Simulation summary

HSE06-D3//r2SCAN+rVV10 predicts that TiCl4 adsorbed on fluorinated α-Al2O3(0001), with 5.1 terminal F and 5.1 bridging F per nm² (coverage 0.73 per nm², intact) (remark: not checked against measurements) has an Ead (negative values indicate attraction to the surface) of -0.92 eV.

HSE06-D3//r2SCAN+rVV10 predicts that MoCl₅ on α-cristobalite SiO₂(101) with 2.4 trimethylsiloxy and 2.4 OH groups per nm² (molecularly adsorbed at 0.61 per nm²) (remark: not checked against measurements; distant slab atoms move, so it may depend on the cell's size; one of several forms of this termination) has an Ead (negative values indicate attraction to the surface) of -0.91 eV.

RPBE-D3//r2SCAN+rVV10 gives NH₂ adsorbate on a hydroxylated monoclinic HfO₂(001) surface with a bridging OH coverage of 7.6 per nm² (molecularly adsorbed at 0.95 per nm²) (remark: not checked against measurements) an Ead (negative values indicate attraction to the surface) of -0.87 eV.

r2SCAN+rVV10//rev-vdW-DF2 predicts that the RuO₄/Ru(10-11) adsorption system (remark: the same calculation in rev-vdW-DF2 missed its lab check; some starts fell apart, so it may be short-lived) has an adsorption energy, with more negative values meaning stronger binding of -7.02 eV and a formation energy relative to Ru(s), H₂O(g) and H₂(g) of 0.17 eV.

ωB97M-V//r2SCAN+rVV10 gives CF₄ on β-Si₃N₄(0001) with 6.0 F and 6.0 NH per nm² (molecularly adsorbed at 0.67 per nm²) (remark: not checked against measurements) an Ead (negative values indicate attraction to the surface) of -0.26 eV.

r2SCAN+rVV10 predicts that adsorbed OH on Si(111):CH₃ with every surface Si site bearing one CH₃ (molecularly adsorbed at 0.87 per nm²) (remark: not checked against measurements; a bond of the surface opens) has an Ead (negative values indicate attraction to the surface) of -1.47 eV.

optB88-vdW//rev-vdW-DF2 gives adsorbed BH₃ on Mo(110) with preadsorbed O at 8.0 atoms/nm² (surface cell area 1.12 nm²) (remark: the same calculation in rev-vdW-DF2 missed its lab check on clean surfaces; the layer rearranges into a higher form than its reference, and a lower one may exist) an adsorption energy, with more negative values meaning stronger binding of -1.86 eV and a ΔE_ads relative to the clean surface (positive = weaker adsorption) of 0.95 eV.